r²SCAN+rVV10 predicts that polar orthorhombic (Pca21) ZrO2 with Sr on 6.25% of the cation sites and compensating vacancies on 3.12% of the O sites, with the dopants filling adjacent cation planes in turn, normal to the polar phase's c axis (stress-free, Zr30Sr2O62 cell, single domain, axis 1 the long one and 3 along the polarization as counted from fluorite) (remark: not checked against measurements) has a second-order elastic constant C44 of 75 GPa, a second-order elastic constant C55 of 68 GPa and a second-order elastic constant C66 of 96 GPa. HSE06 on r²SCAN geometries gives an O atom (bonded to 1 In, 2 Ga and 1 Zn; 3.97 Å from the defect) at an O vacancy holding one H (charge +1; as H on metal; the missing O was bonded to 1 In, 1 Ga and 1 Zn; nearest metals In at 1.8 Å, Zn at 2.5 Å, Ga at 2.6 Å, In at 3.2 Å and Zn at 3.4 Å) in amorphous multicomponent oxide with In, Ga and Zn cations in a mole ratio of 1:1:4 (remark: such values missed their lab check; a learned potential made the glass; the sign means little, as η is near 1) a ¹⁷O NMR quadrupolar coupling parameter C_Q of -3.00 MHz.